Crystal, Case, Theory, Result
gaseous MoO2(CH3N(CH3)NH)F, -, ωB97X-D3(BJ), electric dipole magnitude 6.31 D
gaseous WF4I2, -, ωB97X-D3(BJ), electric dipole magnitude 0.00 D
gaseous Ta(HCOO)(CH3)3Cl, -, ωB97X-D3(BJ), electric dipole magnitude 2.67 D
gaseous Ag3(C5BrF6N2)3 (C5BrF6N2 has SMILES FC(F)(F)c1n[n-]c(C(F)(F)F)c1Br), "from the crystal with space group Pbca, 8 formula units per primitive cell", rev-vdW-DF2, magnitude of the molecular dipole 0.03 D; average Ag-N bond distance 2.079 Å